compound	space group	case	functional	remark	result
Y2CuO4 (yttrium copper oxide)	Cmce	-	r2SCAN+U	-	D_calc 5.77 g/cm³; formation energy with respect to competing phases 23 meV per atom
Cr1 I1 Te1	I4_1md	transition: Curie	HSE06 fit to orders	-	mean-field estimate of the Curie point from J_ij fitted to HSE06 spin-configuration energies 506 K; HSE06 Weiss constant from a fit to ordered spin states 506 K; magnon bandwidth from HSE06 energy mapping 153 meV; HSE06 spin wave stiffness coefficient from exchange constants fitted to spin configurations 84 meV Å²
Y4MnFe3O12 (yttrium manganese iron oxide)	P2_1/c	-	r²SCAN	-	bulk modulus B 189 GPa
Fe2(S2)(SO4)2·22H2O	P-1	-	r2SCAN+rVV10	-	net magnetic moment μ 0.00 μ_B/atom
cesium germanium iodide	R3m	-	r²SCAN	-	formation energy from the elements -0.94 eV per atom
MgNi5As4 (magnesium nickel arsenide)	P-1	-	r2SCAN+rVV10	-	formation energy from the elements -0.32 eV per atom
Pb3Fe4O9 (lead iron oxide)	R-3	(10-10)-oriented surface	r2SCAN+U	may be polar	γ_surf 0.74 J/m2
NiAlS2 (nickel aluminum sulfide)	I2_12_12_1	-	r²SCAN	-	G-modulus 36 GPa; E-modulus 96 GPa